We ran HSE06 on r²SCAN geometries on an O atom (bonded to 3 Ga at 1.88 to 1.92 Å) in amorphous Ga-Zn oxide (Ga:Zn = 2:1) (defect-free, quenched sample 6) (remark: such values missed their lab check; a learned potential made the glass) and found that its quadrupole coupling C_Q of ¹⁷O is 6.33 MHz.
When an O atom (bonded to 1 Ga and 2 Zn; to 1 Ga and 3 Zn without the defect; 2.61 Å from the defect) at interstitial H (charge -1; as H on metal; nearest metals Zn at 1.6 Å, In at 1.9 Å, In at 2.8 Å, Ga at 3.1 Å and In at 3.4 Å) in a-In–Ga–Zn–O with cation ratio In:Ga:Zn = 3:2:1 is calculated with HSE06 on r²SCAN geometries (remark: such values missed their lab check; a learned potential made the glass; usually not the lowest form at this charge; includes a lasting rearrangement of the glass), the quadrupole coupling C_Q of ¹⁷O is 4.15 MHz.
When an O atom (bonded to 2 In and 1 Zn at 1.84 to 2.04 Å) in a-In–Ga–Zn–O with cation ratio In:Ga:Zn = 3:1:1 (no defects, quench #8) is calculated with HSE06 on r²SCAN geometries (remark: such values missed their lab check; a learned potential made the glass), the quadrupole coupling C_Q of ¹⁷O is 5.69 MHz.
We ran r2SCAN on an O atom (bonded to 3 Ga; 3.85 Å from the defect) at interstitial H (charge -1; as a hydroxyl; nearest metals Ga at 2.3 Å, Ga at 2.5 Å, Ga at 2.6 Å, Ga at 2.7 Å and Ga at 2.7 Å) in amorphous In-Ga-O with In:Ga = 1:5 (remark: such values missed their lab check; a learned potential made the glass; metals trap two of the electrons, and in HSE06 such forms are almost never as stable as charge +1; includes a lasting rearrangement of the glass) and found that its quadrupole coupling C_Q of ¹⁷O is 4.50 MHz and its field-gradient asymmetry η is 0.32.
When an O atom (bonded to 1 In and 2 Zn; to 1 In and 3 Zn without the defect; 3.02 Å from the defect) at interstitial H (charge +1; as a hydroxyl; nearest metals Zn at 2.4 Å, Zn at 2.4 Å, Zn at 2.5 Å, Zn at 2.7 Å and In at 2.7 Å) in a-In–Ga–Zn–O with cation ratio In:Ga:Zn = 1:1:4 is calculated with r2SCAN (remark: such values missed their lab check; a learned potential made the glass; the sign means little, as η is near 1), the quadrupole coupling C_Q of ¹⁷O is 2.82 MHz and the field-gradient asymmetry η is 0.94.
When an O atom (bonded to 3 In and 1 Ga; 3.88 Å from the defect) at an O vacancy holding two H (charge +2; as one H on metal and a hydroxyl; the missing O was bonded to 1 In and 2 Ga; nearest metals Ga at 2.0 Å, Ga at 2.1 Å, In at 2.4 Å, In at 3.0 Å and Ga at 3.7 Å) in amorphous In-Ga-O with In:Ga = 2:1 is calculated with HSE06 on r²SCAN geometries (remark: such values missed their lab check; a learned potential made the glass), the quadrupole coupling C_Q of ¹⁷O is -2.32 MHz.
When an O atom (bonded to 1 In, 1 Ga and 1 Zn; 2.26 Å from the defect) at an O vacancy (charge +2; the missing O was bonded to 2 In, 1 Ga and 1 Zn; nearest metals Ga at 2.1 Å, Zn at 2.4 Å, In at 2.4 Å, In at 2.7 Å and Ga at 3.0 Å) in a-In–Ga–Zn–O with cation ratio In:Ga:Zn = 2:1:2 is calculated with r2SCAN (remark: such values missed their lab check; a learned potential made the glass; includes a lasting rearrangement of the glass), the quadrupole coupling C_Q of ¹⁷O is 5.47 MHz and the field-gradient asymmetry η is 0.42.
We ran r2SCAN on an O atom (bonded to 3 Ga; to 2 Ga without the defect; 2.83 Å from the defect) at an O vacancy with one H 3.6 Å away (charge -1; as H on metal; the missing O was bonded to 1 Ga and 3 Zn; the metals nearest to the vacant site are Zn at 1.2 Å, Ga at 1.6 Å, Zn at 2.4 Å, Ga at 3.0 Å and Ga at 3.5 Å) in a-In–Ga–Zn–O with cation ratio In:Ga:Zn = 1:3:2 (remark: such values missed their lab check; a learned potential made the glass; metals trap two of the electrons, and in HSE06 such forms are almost never as stable as charge +1) and found that its quadrupole coupling C_Q of ¹⁷O is 4.17 MHz and its field-gradient asymmetry η is 0.52.
We ran r2SCAN on an O atom (bonded to 4 Zn; 3.33 Å from the defect) at an O vacancy with one H 3.9 Å away (charge -1; as H on metal; the missing O was bonded to 4 Zn; the metals nearest to the vacant site are Zn at 1.6 Å, Zn at 1.8 Å, Zn at 1.9 Å, Zn at 2.1 Å and Zn at 2.9 Å) in amorphous Ga-Zn-O with Ga:Zn = 1:2 (remark: such values missed their lab check; a learned potential made the glass; it may ionize in a larger cell; metals trap two of the electrons, and in HSE06 such forms are almost never as stable as charge +1) and found that its quadrupole coupling C_Q of ¹⁷O is 1.79 MHz and its field-gradient asymmetry η is 0.20.
We ran r2SCAN on an O atom (bonded to 3 Ga; 3.73 Å from the defect) at interstitial H (charge -1; as H on metal; nearest metals Ga at 1.6 Å, Ga at 2.0 Å, Ga at 3.1 Å, Ga at 3.6 Å and Ga at 3.6 Å) in Ga2O3 (amorphous) (remark: such values missed their lab check; a learned potential made the glass; usually not the lowest form at this charge) and found that its quadrupole coupling C_Q of ¹⁷O is 6.25 MHz and its field-gradient asymmetry η is 0.24.
We ran LAK on r²SCAN geometries on an O atom (bonded to 1 In, 1 Ga and 2 Zn; 2.88 Å from the defect) at an O vacancy holding one H (charge -1; as H on metal; the missing O was bonded to 2 In and 1 Ga; nearest metals In at 1.9 Å, Ga at 1.9 Å, In at 2.4 Å, Zn at 2.6 Å and Zn at 3.3 Å) in a-In–Ga–Zn–O with cation ratio In:Ga:Zn = 2:1:3 (remark: such values missed their lab check; a learned potential made the glass; it may ionize in a larger cell; metals trap two of the electrons, and in HSE06 such forms are almost never as stable as charge +1; the sign means little, as η is near 1) and found that its quadrupole coupling C_Q of ¹⁷O is -2.42 MHz.
We ran HSE06 on r²SCAN geometries on an O atom (bonded to 3 In; 2.91 Å from the defect) at interstitial H (charge +1; as a hydroxyl; nearest metals In at 2.6 Å, In at 2.7 Å, In at 2.7 Å, In at 2.9 Å and In at 2.9 Å) in amorphous In2O3 (remark: such values missed their lab check; a learned potential made the glass) and found that its quadrupole coupling C_Q of ¹⁷O is 2.86 MHz.